Simulation summary

low quartz (SiO₂), Sb_{Si} defect
functional: the study of a defect (r2SCAN, against HSE06's band edges)
mid-gap defect formation energy in the most favourable chemical-potential limit: 2.43 eV

Ag2ZnGeTe4 (I-4)
functional: r2SCAN+rVV10
E_f: -0.2 eV atom⁻¹